Computed values

NaAcSb2Se (space group P21/m) by r²SCAN+rVV10 => theoretical energy band gap 0.00 eV
2H-PbI2 (space group P-3m1), start: r²SCAN by GW (G₀W₀@r²SCAN) => theoretical energy band gap 3.46 eV [experiment: band gap 2.32 eV (hexagonal, 298 K)]